DFT results

crystal & symmetry & system & method & remark & result \\
\hline
amorphous ternary oxide containing indium and zinc in a mole ratio of 1 to 5 & - & O atom (bonded to 4 Zn; 3.84 Å from the defect) at an O vacancy holding one H (charge +1; as H on metal; the missing O was bonded to 2 In and 2 Zn; nearest metals Zn at 2.0 Å, In at 2.2 Å, Zn at 2.3 Å, In at 2.4 Å and In at 2.8 Å) & HSE06 on r2SCAN geometries & such values missed their lab check; a learned potential made the glass & ¹⁷O quadrupolar coupling constant C_Q 2.23 MHz \\
4H-SiC & P63mc & B on C's site next to Ga on Si's site, 4H polytype, charge -1, spin 1/2, on the hexagonal site of Si and the quasi-cubic site of C, about Cs symmetry, nucleus: Si with 3 C at 1.89 to 1.90 Å and 1 B at 1.91 Å, 1.91 Å from the atom with the most spin & DD-PBE0 on HSE06 geometries & the isotropic part lacks core polarization & A_iso(²⁹Si) 19.3 MHz; ²⁹Si anisotropic hyperfine parameter b (with A∥ = a + 2b) 0.72 MHz \\